rev-vdW-DF2 run on ordered W0.5Mo0.5O3 in Amm2, two-dimensional crystal, 1-layer (remark: doubtful) finished: electron affinity = 8.18 eV
r²SCAN run on AlGaAs2 in Cm, (010) surface, 4.0 Å film finished: electron affinity = 3.68 eV
LAK run on LiSi2N3 (110) surface in Cmc2_1, 13.8-Å-thick slab finished: electron affinity = 1.48 eV
GGA-PBE run on TeO2 (010) surface in P2_12_12_1, 9.9-Å-thick slab finished: electron affinity = 2.21 eV
WC run on LuTlPI, sheet (remark: doubtful) finished: electron affinity = 3.20 eV
GGA-PBE run on TlNaF2 in R-3m, (11-20) surface, 7.0 Å film finished: electron affinity = 2.22 eV
GGA-PBE run on YNbN2S (11-20) surface in P-6m2, 3.6-Å-thick slab finished: electron affinity = 4.77 eV
GGA-PBEsol run on LaAgF4 (11-20) surface in R-3m, 4.1-Å-thick slab finished: electron affinity = 3.04 eV
revTPSS run on alpha-quartz GeO2 (0001) surface, 9.5-Å-thick slab finished: electron affinity = 4.46 eV
HSE run on ordered PbSe0.5Te0.5 (11-20) surface in R-3m, 8.9-Å-thick slab finished: electron affinity = 3.60 eV
HSE06@PBE run on RbLiS (100) surface in P4/nmm, 6.5-Å-thick slab finished: electron affinity = 1.72 eV
r²SCAN run on InGa2SbAs2 (11-20) surface in P3m1, 10.7-Å-thick slab finished: electron affinity = 4.05 eV
GGA-PBE run on InB3P2Sb2 (11-20) surface in R3m, 3.7-Å-thick slab finished: electron affinity = 4.01 eV
HSE06@PBE run on In3AlGa2S3Se3, tellurium substituting for selenium in a sheet, 1 out of 9 finished: electron affinity = 3.85 eV
GGA-PBEsol run on InTe (010) surface in C2/m, 4.5-Å-thick slab finished: electron affinity = 4.38 eV
HSEsol run on KLaHf2O6 (100) surface in Imm2, 8.8-Å-thick slab (remark: doubtful: the cells may differ in a second way, such as a distortion that only some of them made, so their differences needn't come from the stated change) finished: electron affinity = 1.97 eV
PBE+D3(BJ) run on BaSrBiCl (110) surface in P4/mmm, 9.9-Å-thick slab finished: electron affinity = 2.64 eV
GGA-PBEsol run on InAlSb2 in P3m1, (11-20) surface, 4.5 Å film finished: electron affinity = 3.78 eV
GGA-PBE run on MgZnO2 in Pmn21, (100) surface, 5.0 Å film finished: electron affinity = 3.45 eV
LDA run on HgCd2S2Se (11-20) surface in P3m1, 4.3-Å-thick slab finished: electron affinity = 4.41 eV
GGA-PBE run on ordered In0.2Al0.8P0.6As0.4 (11-20) surface in R3m, 6.0-Å-thick slab finished: electron affinity = 4.94 eV
GGA-PBEsol run on ordered Cd0.4Zn0.6S0.6Se0.4 (11-20) surface in R3m, 5.9-Å-thick slab finished: electron affinity = 3.76 eV
HSE06@PBE run on Zn2AsI (11-20) surface in P3m1, 6.2-Å-thick slab finished: electron affinity = 3.27 eV
GGA-PBE run on ordered Sn0.5Ge0.5S0.5Te0.5 (010) surface in Cm, 6.3-Å-thick slab finished: electron affinity = 4.13 eV